DFT results

r²SCAN run on Y2Co7(0001) [R-3m], outermost layer Y, subsurface 3 Co finished: vacuum work function = 2.4 eV
r²SCAN run on Ca4Fe9O17(110) [C2], outermost layer 2 O, subsurface 2 Fe finished: vacuum work function = 4.7 eV
r²SCAN run on LaAu3Si(112) [I4mm], outermost layer Si, subsurface LaAu2 finished: vacuum work function = 4.1 eV
r²SCAN run on cubic zirconium trialuminide(110), outermost layer ZrAl, subsurface 2 Al finished: vacuum work function = 3.9 eV; vs experiment: ZrAl3 (phase not stated): work function 3.31 eV (1400 K, approximate)
r²SCAN run on LaPt3Al2(11-21) [P6/mmm], outermost layer Pt, subsurface LaPt2Al2 finished: vacuum work function = 4.1 eV
r²SCAN run on FeCo3Si4(01-12) [R3], outermost layer Si, subsurface CoSi and Co finished: vacuum work function = 5.0 eV
r²SCAN run on Mn4As3(20-1) [C2/m], outermost layer half a plane of Mn, subsurface MnAs finished: vacuum work function = 4.1 eV
r²SCAN+rVV10 run on Ba3Pd2Sb4 [C2/m], (100) surface, ending in half a plane of Ba over Sb finished: vacuum work function = 3.0 eV
r²SCAN run on CaCu4Al8(101) [I4/mmm], outermost layer Al, subsurface CaCu2Al2 finished: vacuum work function = 4.0 eV
r²SCAN run on Zr6CO(10-10) [P-31c], outermost layer Zr4O2, subsurface Zr4C finished: vacuum work function = 3.0 eV
r²SCAN run on MgPd4Cu3(001) [P4/mmm], outermost layer 2 Cu, subsurface 2 Pd finished: vacuum work function = 4.5 eV
r²SCAN run on LaScCu2Si2(0001) [P-3m1], outermost layer Si, subsurface Cu finished: vacuum work function = 5.0 eV
r²SCAN run on Heusler SmCu2In(111), outermost layer Sm, subsurface Cu finished: vacuum work function = 2.4 eV
r²SCAN run on Ir3Si4(100) [Pnma], outermost layer Si, subsurface Si and 2 Ir finished: vacuum work function = 4.5 eV
r²SCAN run on TiRh4In3(001) [I4/mmm], outermost layer half a plane of In, subsurface 2 Rh finished: vacuum work function = 3.8 eV
r²SCAN run on Sr4Cu3Mn2O4S4(011) [Ibam], outermost layer half a plane of Mn, subsurface S finished: vacuum work function = 3.3 eV